According to hybrid DFT (HSE06), an O vacancy with one H 2.8 Å away (charge 0; as H on metal; the missing O was bonded to 1 Ga and 3 Zn; the metals nearest to the vacant site are Zn at 1.9 Å, In at 2.2 Å, Zn at 2.6 Å, Zn at 2.7 Å and Zn at 3.1 Å) in amorphous phase of InGaZnO4 (3 K/ps quench) (remark: not checked against measurements; a learned potential made the glass; it may ionize in a larger cell) has an energy relative to the mean of the two neighbouring charge states (positive if this form is never stable) of 1.43 eV.
According to hybrid DFT (HSE06), an O vacancy holding one H (charge 0; as H on metal; the missing O was bonded to 5 Zn; nearest metals Zn at 2.0 Å, Zn at 2.2 Å, Zn at 2.2 Å, Zn at 2.4 Å and Zn at 2.5 Å) in a-GaZnO (Ga:Zn = 1:5) (remark: not checked against measurements; a learned potential made the glass; it may ionize in a larger cell) has an energy relative to the mean of the two neighbouring charge states (positive if this form is never stable) of 0.11 eV.
At the hybrid DFT (HSE06) level, an O vacancy with one H 2.7 Å away (charge 0; as H on metal; the missing O was bonded to 1 In and 3 Zn; the metals nearest to the vacant site are Zn at 1.9 Å, Zn at 2.0 Å, In at 2.2 Å, Zn at 2.2 Å and Zn at 3.1 Å) in In-Ga-Zn oxide (amorphous, 5:1:6 metal atomic ratio) (remark: not checked against measurements; a learned potential made the glass; it may ionize in a larger cell) shows an energy relative to the mean of the two neighbouring charge states (positive if this form is never stable) of 1.02 eV.